Computed values

Compound & Space group & Case & Functional & Remark & Result \\
\hline
reaction CpH* → (Cp)* + H* on Si-terminated PtSi(011) (axes b < a < c) & - & - & optB88-vdW//rev-vdW-DF2 & the same calculation in rev-vdW-DF2 missed its lab check; a much lower path may exist & activation energy (Ea) relative to the adsorbed reactant state 1.50 eV; transition-state energy relative to the gas-phase reactant -0.67 eV \\
zincblende silicon carbide & - & Ge-for-C substitution, charge state 0, 1×10²⁰ defects per cm³ & PBEsol (partly with r2SCAN force constants) + T-matrix and Boltzmann transport & the same calculation in r2SCAN missed its lab check; may not be converged in the phonon mesh & phonon heat conductivity at a temperature of 200 K 286 W/m-K; phonon heat conductivity at a temperature of 400 K 156 W/m-K; phonon heat conductivity at a temperature of 600 K 111 W/m-K \\
polar orthorhombic HfO2 (space group Pca2_1) with 6.25% of the cations replaced by V and 3.12% of the anions replaced by N & - & zero stress, single Hf30V2O62N2 SQS, lowest-energy unconstrained switching path found, 32 f.u. reversed & r2SCAN+rVV10 & not checked against measurements; the saddle is unconfirmed & barrier height for polarization switching 60.8 meV per formula unit \\
bare Mo(110) & - & Mo(CO)6 adsorbed on a full inhibitor layer of methanethiol (bound by MeSH → CH3S* + ½ H2; 7.8 per nm²), less one molecule per cell,, 1.54 nm² cell, gas at 10 Pa & transition-state theory on rev-vdW-DF2//r2SCAN+rVV10 & not checked against measurements; with estimated vibrations & log10 θeq of the intact molecule at 250 °C, neglecting reactions -10.1 \\
P63mc 4H-SiC with 6.25% B occupancy of the Si sublattice (3.0×10²¹ cm⁻³) & - & periodically repeated neutral dopants, h site coordinated by 4 C, r2SCAN lattice constants of the pristine host, site symmetry 3m, no SOC & HSE06 on r2SCAN geometries & not checked against measurements; another form is close in energy, and other methods may prefer it & p/NA 1 \\
one Sr atom on free-standing monolayer 1H-WS2 with one W vacancy & - & - & r2SCAN+rVV10 & not checked against measurements; leaving the opening costs more & cross-layer diffusion barrier starting at the landing site 1.36 eV \\
Ru(0001) with one hcp-bound O atom per four top-layer Ru atoms (2×2 periodicity) & - & Hf atom (bonded to H and 12 C) of intact adsorbed HfCp2Me2, θ = 0.99 nm⁻² & PBEsol ΔSCF on r2SCAN+rVV10 geometries & not checked against measurements; at best metastable, as a reacted form is lower; less sure for a transition metal in a compound & core-level Hf 4f7/2 binding-energy shift (relative to Hf bonded to 12 C in gaseous HfCp2Me2, after adding the adsorbate-free surface's work function) 0.17 eV \\
GaN & P63mc & ordered alloy with Sc on 1 of 2 Ga sites, wurtzite structure, neutral GaScN2 cell of symmetry P3m1, Sc fills whole (0001) planes, in shear on (10-10) along [-12-10], other stresses relaxed & r²SCAN & - & ε⊥ (normal to the slip plane) at shear strain γ = 1.4% 0.0 %; ε⊥ (normal to the slip plane) at shear strain γ = 3.5% 0.2 %; ε⊥ (normal to the slip plane) at shear strain γ = 7% 0.6 %; ε⊥ (normal to the slip plane) at shear strain γ = 10.5% 1.3 %; ε⊥ (normal to the slip plane) at shear strain γ = 14% 2.2 %; ε⊥ (normal to the slip plane) at shear strain γ = 17.5% 3.1 % \\
distorted form of the adsorbate-free c-TaN(100) surface & - & surface Ta atom (bonded to 4 N, and to N of the adsorbate; 0.5 Å below the adsorbate-free surface's top heavy atom) beside intact adsorbed HfCp(NMe2)3, θ = 0.65 nm⁻² & r2SCAN ΔSCF on r2SCAN+rVV10 geometries & its lab check passed, but had no case like this; the thin slab distorts; the surface is metastable, as it has a lower form; the slab is probably too thin, so it may be 0.4 eV off; its calibration, in a metal, may not carry over; a bond of the surface opens & Ta 4f7/2 binding energy (referenced to the Fermi level, calibrated to one measured line) 23.39 eV \\
TiN/o-Hf0.5Zr0.5O2/TiN stack in short circuit ((001)-oriented Pca2_1 film, Ti-terminated (111) electrodes) & - & 8 cation planes thick, ordered alloy, at -1% biaxial strain, rock-salt TiN strained to fit the film, abrupt single-domain model, polarization counted from cubic fluorite & LDA on r2SCAN+rVV10 geometries & not checked against measurements & out-of-plane electric field in the film (negative when opposite to the polarization) -0.4 MV/cm \\
amorphous InGaZnO_x (In/Ga/Zn molar ratio 1/1/2) & - & Zn atom (bonded to 5 O; 3.51 Å from the defect) at an O vacancy (charge +2; the missing O was bonded to 2 In and 2 Zn; nearest metals Zn at 2.0 Å, In at 2.4 Å, In at 2.4 Å, Zn at 3.0 Å and Ga at 3.4 Å) & r²SCAN & such values missed their lab check; a learned potential made the glass; includes a lasting rearrangement of the glass & ⁶⁷Zn NMR quadrupolar coupling parameter C_Q -20.7 MHz; quadrupolar asymmetry parameter ηQ 0.88 \\
IGZO & P2/m, #10 & interstitial F atom adjacent to an interstitial F atom, cation-ordered structure, lowest-energy configuration for each charge state & DD-r2SCAN & not checked against measurements & relaxation volume in charge state 0 17.2 Å^3; rate of change of formation energy with (001) in-plane biaxial tensile strain at charge 0 -327 meV/%; slope of defect formation energy vs. axial tensile strain, uniaxial stress in the [100] direction, q = 0 -48 meV/% \\
Ga- and Ta-codoped o-HfO2 (Pca2₁), Ga at 12.5% and Ta at 12.5% of the cation sublattice & - & fully relaxed, single Hf24Ga4Ta4O64 SQS & LDA & not checked against measurements; uncertain, as one strain is very soft & polycrystalline bulk modulus in the Hill approximation 201 GPa; VRH shear modulus 103 GPa \\
isolated neutral F–Bi atom pair & - & lowest state found, V(r)/(Z_1Z_2e²/4πε_0r) & scalar-relativistic r2SCAN & not checked against measurements; lacks spin-orbit coupling, which matters here & V(r)/[Z₁Z₂e²/(4πε₀r)] at a separation of 1.5 Å 0.000469; V(r)/[Z₁Z₂e²/(4πε₀r)] at a separation of 1.6 Å -1.66e-05; V(r)/[Z₁Z₂e²/(4πε₀r)] at a separation of 1.8 Å -0.000548 \\
gaseous YH(OMe)2⁻ & - & doublet, anion of: hydridodimethoxoyttrium & ωB97X-D3(BJ) & - & center-to-ligand Y-H separation 2.070 Å; center-to-ligand Y-O separation 2.049 Å; H–Y–O angle 108 deg; O–Y–O angle 112 deg \\
hydroxylated m-ZrO2(-111) surface (4.5 bridging OH/nm²) & - & tetrakis(dimethylamido)hafnium adsorbed, 1.33 nm² supercell & transition-state theory on r2SCAN+rVV10 & not checked against measurements; includes a rearrangement of the surface & activation energy for molecular desorption from the Arrhenius equation at 250 °C 2.84 eV; log10 A (s⁻¹), molecular desorption, 250 °C 25.3; log10(k_des/s⁻¹) for molecular desorption at 150 °C -8.6; log10(k_des/s⁻¹) for molecular desorption at 250 °C -2.1; log10(k_des/s⁻¹) for molecular desorption at 350 °C 2.3; log10(k_des/s⁻¹) for molecular desorption at 450 °C 5.4 \\